With ωB97M-V//r2SCAN+rVV10, we obtain for the reaction Sn(CF3COO)3* + F* + CF3COOH(g) → Sn(CF3COO)4* + HF(g) at a top Sn atom (originally bonded to 6 F) on (001) SnF4 (1.65 nm^2 surface supercell) (remark: not checked against measurements; a state may be metastable) a reaction energy of ligand uptake of 0.07 eV.
Calculations on solid C10H20ClN2Sb (SMILES CC(C)(C)[N]1C=C[N](C(C)(C)C)[Sb]1[Cl]) (molecular crystal, orthorhombic, Pbca, Z = 8) with r2SCAN-D4//rev-vdW-DF2 (remark: the same calculation in rev-vdW-DF2 missed its lab check on differences between like compounds; the crystal's bond lengths may be wrong, to judge by measurements; the molecule's bonding changes as it leaves the crystal) yield a sublimation energy excluding zero-point and thermal contributions of 104.4 kJ/mol, a molar sublimation enthalpy Δ_subH_m(298 K) of 98.9 kJ/mol and a DFT-D4 dispersion term in the electronic sublimation energy of 60.8 kJ/mol.
With HSE06 ΔSCF on r2SCAN geometries, we obtain for an O atom (neighbours Ga at 1.86 Å (which has 4 O), Ga at 1.91 Å (4 O), Ga at 2.06 Å (5 O); 1.6 Å from the defect) at an O vacancy (charge +2; the missing O was bonded to 2 Ga and 1 Zn; nearest metals Ga at 2.0 Å, Ga at 2.1 Å, Zn at 2.5 Å, Ga at 3.6 Å and Zn at 3.7 Å) in amorphous gallium zinc oxide with an atomic Ga:Zn ratio of 5:1 (remark: not checked against measurements; a learned potential made the glass; without the cell's charged background, about 0.2 eV higher per unit of positive charge) a ΔBE(O 1s) relative to the O mean in the defect-free film of 0.78 eV.
With harmonic transition-state theory on optB88-vdW//rev-vdW-DF2, we obtain for the reaction Al(iPr-amd)I* → AlI* + iPr-amd* on Al-terminated Ni2Al3(10-11) (iPr-amd: N,N'-diisopropylacetamidinate) (remark: the same calculation in rev-vdW-DF2 missed its lab check on barriers) a log10 of the forward rate coefficient in s⁻¹ at 200 °C of -3.6, a log10 of the forward rate coefficient in s⁻¹ at 300 °C of -0.6, a log10 of the forward rate coefficient in s⁻¹ at 400 °C of 1.5 and a log10 of the reverse rate constant in s⁻¹ at 300 °C, per site at unit coverages of -3.1.
Calculations on the reaction O-H* + AlCl3 → O-AlCl2* + HCl (first ligand exchange) on monoclinic HfO2(-111) hydroxylated to 2.3 terminal OH/nm² and 2.3 bridging OH/nm², with 2.3 H2O/nm² (slab area 1.31 nm² per cell) with r2SCAN+rVV10 (remark: this method missed its lab check on barriers; other bonds change too) yield an activation energy from the adsorbed state of 0.72 eV, a barrier height measured from the separated reactants of -2.32 eV, a back-reaction barrier from the surface-bound products of 0.46 eV and an overall barrier Eb (biggest climb from any state to a downstream state, up to and including desorption) of 0.92 eV.
Calculations on an H atom (neighbours Ga at 1.54 Å (which has 3 O); nearest O at 2.46 and 2.55 Å) at an O vacancy holding one H (charge +1; as H on metal; the missing O was bonded to 3 Ga; nearest metals Ga at 1.8 Å, Ga at 2.1 Å, Ga at 2.4 Å, Ga at 3.2 Å and Ga at 3.5 Å) in am-Ga2O3 with HSE06 on r2SCAN geometries (remark: such values missed their lab check, which had only other elements; a learned potential made the glass) yield an electric quadrupole coupling constant C_Q of the ²H nucleus of 0.081 MHz and an EFG tensor asymmetry of 0.03.
With HSE06 on r2SCAN geometries, we obtain for a Ga atom (neighbours O at 1.83, 1.85 and 1.87 Å; H at 1.61 Å; nearest metal Zn at 3.02 Å; 1.61 Å from the defect) at an O vacancy holding one H (charge +1; as H on metal; the missing O was bonded to 2 Ga and 2 Zn; nearest metals Ga at 1.8 Å, Ga at 1.9 Å, Zn at 2.5 Å, Zn at 2.7 Å and Zn at 3.3 Å) in amorphous indium gallium zinc oxide with an atomic ratio of In:Ga:Zn = 1:1:4 (remark: such values missed their lab check; a learned potential made the glass; includes a lasting rearrangement of the glass) a ⁷¹Ga quadrupolar coupling constant C_Q of 9.8 MHz and an EFG tensor asymmetry of 0.72.
Calculations on monoclinic (P21/c) HfO2 where Al and Y occupy 3.12% and 3.12% of the cation sites and compensating vacancies occupy 1.56% of the O sites (0 GPa, Hf30AlYO63 quasirandom supercell, single configuration) with DFT (r2SCAN) (remark: not checked against measurements) yield a shortest pseudocubic lattice parameter of 5.125 Å, a length of the middle pseudocubic axis of 5.178 Å and a longest cell edge in the pseudocubic setting of 5.282 Å.
Calculations on the etch step COF2(g) → COF (near the surface, with no covalent bond to it) + F (on 3 Mo) (COF2 breaking its C-F bond) on 1L MoS2 with a top-layer S vacancy concentration of 1/16 (supercell cross-section 1.40 nm²) with rev-vdW-DF2//r2SCAN+rVV10 (remark: not checked against measurements) yield an activation energy from the adsorbed state of 1.39 eV, an energy of the transition state with respect to the infinitely separated reactants of 1.17 eV, a backward activation energy Ea,b of 0.47 eV and a largest energy rise from any state to a later one on the reaction profile (overall barrier) of 1.39 eV.
Calculations on a Mg_Ge center in alpha-quartz GeO2 (charge +1, spin 3/2, about C2 symmetry, nucleus: Mg with 4 O at 1.90 to 1.97 Å, part of the defect, 1.97 Å from the atom with the most spin) with DD-PBE0 on HSE06 geometries (remark: a lower, rearranged state exists; the ground state is unsure; the isotropic part lacks core polarization) yield an A_iso(²⁵Mg) of 4.84 MHz and a ²⁵Mg axial hyperfine parameter b (A∥ = a + 2b) of -0.07 MHz.
Calculations on an Os_Mo center in Mo3Si (Pm-3n, no. 223) with RPBE on r2SCAN geometries (remark: not checked against measurements) yield a heat of solution of osmium (references: bulk Os and bulk Mo) of 0.86 eV.
With DFT (r2SCAN), we obtain for an O atom (bonded to 3 In and 1 Ga; 3.01 Å from the defect) at interstitial H (charge +1; as a hydroxyl; nearest metals In at 2.5 Å, In at 2.5 Å, Ga at 2.5 Å, Ga at 2.5 Å and In at 2.9 Å) in amorphous indium gallium zinc oxide with an atomic ratio of In:Ga:Zn = 2:1:1 (remark: such values missed their lab check; a learned potential made the glass) an oxygen-17 quadrupolar coupling C_Q of -4.48 MHz and an EFG tensor asymmetry of 0.56.